DFT results

Compound, Space group, Case, Theory, Result, experiment
KVH2Cl8, P-1, -, r2SCAN+rVV10, highest phonon frequency 2598 cm-1; highest longitudinal phonon frequency at gamma 2598 cm-1; mean phonon frequency 316 cm-1; Debye temperature of the mean phonon frequency 607 K; widest phonon gap 2085 cm-1; zero point energy 58.9 meV/atom, -
SmCuO2, R-3m, electrons, DFT-HSE06, Seebeck coefficient at 900 K (doping 1e+18 per cm³) -690 μV/K; Seebeck coefficient at 900 K (doping 1e+19 per cm³) -492 μV/K; Seebeck coefficient at 900 K (doping 1e+20 per cm³) -296 μV/K; Seebeck coefficient at 900 K (doping 1e+21 per cm³) -125 μV/K, -
cubic tin(IV) oxide, Pa-3, -, DFT-r2SCAN, formation energy -1.77 eV/atom, "SnO2 (tetragonal, P42/mnm): formation enthalpy -577.63 kJ/mol (298 K)"
Ga2ZrI6, R-3, calculated at 300 K, r2SCAN+rVV10, median speed (heat carriers along the worst direction) 0.89 km/s; median lifetime (heat carriers along the worst direction) 13 ps, -
PdSb2F12 (palladium hexafluoroantimonate), P-1, -, r2SCAN+rVV10, mean phonon frequency (Pd) 184 cm-1; mean phonon frequency (Sb) 237 cm-1; mean phonon frequency (F) 327 cm-1, -
Ag3SbS4, Pmn2_1, hole-type charge carriers, HSE06+SOC, Seebeck coefficient at 600 K (doping 1e+18 per cm³) 646 μV/K; Seebeck coefficient at 600 K (doping 1e+19 per cm³) 450 μV/K; Seebeck coefficient at 600 K (doping 1e+20 per cm³) 267 μV/K; Seebeck coefficient at 600 K (doping 1e+21 per cm³) 126 μV/K, -
Rb2CdCl4, I4/mmm, holes, HSE06+SOC, Seebeck coefficient at 900 K (doping 1e+18 per cm³) 797 μV/K; Seebeck coefficient at 900 K (doping 1e+19 per cm³) 598 μV/K; Seebeck coefficient at 900 K (doping 1e+20 per cm³) 401 μV/K; Seebeck coefficient at 900 K (doping 1e+21 per cm³) 205 μV/K, -
MnTa2F12, P-1, -, r2SCAN+U+rVV10 and HSE06, highest polar longitudinal frequency 738 cm-1, -
Ti9SnO20, C2/m, n-type conduction, HSE06+SOC, Seebeck coefficient at 900 K (doping 1e+18 per cm³) -820 μV/K; Seebeck coefficient at 900 K (doping 1e+19 per cm³) -622 μV/K; Seebeck coefficient at 900 K (doping 1e+20 per cm³) -423 μV/K; Seebeck coefficient at 900 K (doping 1e+21 per cm³) -225 μV/K, -
ZrSnO4, I-4m2, calculated at 600 K, DFT-r2SCAN, frequency below which heat is carried in 100 nm grains (50%) 103 cm-1; frequency below which heat is carried in 100 nm grains (90%) 293 cm-1, -
W3MoSe8, P-6m2, "W 4f level, reference: tungsten, in space group 229", DFT-r2SCAN, binding energy from the valence band top 31.84 eV; binding energy shift 0.44 eV; initial state part of the shift 0.33 eV; screening part of the shift 0.11 eV, -
Sr3LaMn2W2O12, P1, calculated at 300 K, r2SCAN+U, lattice thermal conductivity within one 100 nm grain (a) 2.0 W/(m K); lattice thermal conductivity within one 100 nm grain (b) 1.8 W/(m K); lattice thermal conductivity within one 100 nm grain (c) 2.2 W/(m K), -